Simulation summary

At the HSE06 level, GaCs$_2$Cl$_5$ in I4mm (in the unit cell of Cs$_2$InCl$_5$) shows a computed smallest valence-to-conduction band gap at the same k-point of 4.958 eV. At the WC level, Al$_3$PtWTi in Amm2 shows a computed energy band gap of 0.0 eV. According to WC, tetragonal Cs₃TaO₈ in I-42m has a volume per atom of 18 Å3/atom. According to PBEsol, YIn$_3$Sb$_2$S$_6$ in Cm has a S-wave velocity of the polycrystalline material of 1.858 km/s and a Debye temperature Θ$_D$ from the average sound velocity of 211.3 K.